compound  space group  system  theory  density of states within about 0.2 eV of the Fermi level [states/eV per atom]
tetragonal Ni$_{2}$P$_{2}$Zr  I4/mmm, No. 139  -1% biaxial strain parallel to (100)  DFT-LDA  0.358